IrMn7 in Fm-3m | WC | magnetic moment 0.00 μB per atom
ScGeBiTe4, isolated sheet, under an in-plane biaxial strain of +0.75% | vdW-DF2 (remark: doubtful) | ionization energy 6.21 eV